Calculated properties

cadmium iodide CdI2, sheet, biaxial strain ε∥ = +1.5% by HSE06 => electron affinity χ 3.48 eV
GeBiSbTe4, sheet by PBE (remark: doubtful) => electron affinity χ 4.91 eV
Mo2S3Se, sheet, biaxial strain ε∥ = -1% by HSE06@PBE (remark: doubtful) => electron affinity χ 3.33 eV
cadmium selenide CdSe, sheet by HSE06 => electron affinity χ 4.34 eV
SnPtSe4, sheet, +2% biaxial strain in its plane by optB88-vdW => electron affinity χ 4.98 eV
HfZrS3Se, sheet by rev-vdW-DF2 => electron affinity χ 5.42 eV
GeSnI4, sheet, biaxial strain ε∥ = +1.5% by PBEsol+D3 => electron affinity χ 3.98 eV
Hf4Se4TeS3, sheet by PBE (remark: doubtful) => electron affinity χ 5.04 eV
hafnium platinum selenide HfPtSe4, sheet by r2SCAN => electron affinity χ 4.93 eV
BiSbTe3, sheet by HSEsol => electron affinity χ 4.35 eV
ScTeI, sheet by HSE06 (remark: doubtful) => electron affinity χ 4.09 eV
MnPS3, sheet by PBE (remark: not the ground state) => electron affinity χ 5.17 eV
W2SSe3, sheet by SCAN (remark: doubtful) => electron affinity χ 3.91 eV
InGaSe2, sheet by r2SCAN (remark: doubtful) => electron affinity χ 4.10 eV
MoO3, sheet by revPBE => electron affinity χ 6.50 eV
indium chloride InCl, sheet by HSE06@PBE => electron affinity χ 2.27 eV
In2ClBr, sheet, +2% biaxial strain in its plane by PBE (remark: doubtful) => electron affinity χ 2.70 eV
TiPt2S2Se4, sheet, uniaxial strain εxx = +2%, x ∥ shortest lattice vector by SCAN (remark: doubtful) => electron affinity χ 4.92 eV
BN, sheet, +2.4% uniaxial strain along a shortest lattice vector, other dimensions held by PBE => electron affinity χ 1.28 eV
ScAsSe2Te, sheet by r²SCAN+D3(BJ) (remark: doubtful) => electron affinity χ 4.22 eV
cadmium lead oxide CdPb3O4, sheet, biaxial strain ε∥ = +1.6% by PBEsol (remark: doubtful) => electron affinity χ 2.55 eV
ScInNb2S4Se4, sheet by r2SCAN (remark: doubtful) => electron affinity χ 5.63 eV
InTe, sheet by PBE => electron affinity χ 4.09 eV
MgCdCl4, sheet by PBEsol => electron affinity χ 3.59 eV
WSSe, sheet, biaxial strain ε∥ = +1.6% by r2SCAN (remark: doubtful) => electron affinity χ 4.45 eV
CaCl2, sheet, -1.2% biaxial strain in its plane by LDA => electron affinity χ 2.89 eV
cadmium zinc chloride Cd2ZnCl6, sheet, lattice parameters set to Mg2ZnCl6 values by PBE => electron affinity χ 3.68 eV
HfSn3S7Se, sheet by PBE => electron affinity χ 5.84 eV
Bi2Sb2Se3TeS2, sheet by PBE (remark: doubtful) => electron affinity χ 5.04 eV
Sb2Se2Te, sheet by r2SCAN => electron affinity χ 4.63 eV
indium gallium selenide InGaSe3, sheet, uniaxial strain εyy = -2%, y in-plane and ⊥ shortest lattice vector by PBEsol (remark: doubtful) => electron affinity χ 5.63 eV
Sn2S3Se, sheet, +6% uniaxial strain along a shortest lattice vector, other dimensions held by PBEsol => electron affinity χ 5.58 eV